## a-InGaZnO$_4$ (cooling rate 3 K/ps), O vacancy (charge +1; the missing O was bonded to 1 Ga and 2 Zn; nearest metals Ga at 1.8 Å, Zn at 2.1 Å, Zn at 2.1 Å, Zn at 3.2 Å and Zn at 3.5 Å)
r²SCAN results
remark: not checked against measurements; a learned potential made the glass; this form is never the stable one in HSE06
root-mean-square width of the entire electron spin resonance spectrum arising from indium, gallium and hydrogen hyperfine interactions: 89.1 mT
rms width of the whole ESR spectrum from In, Ga and H hyperfine coupling with the dominant nucleus omitted: 10.9 mT
spin PR (fraction of the ~170-atom supercell): 0.035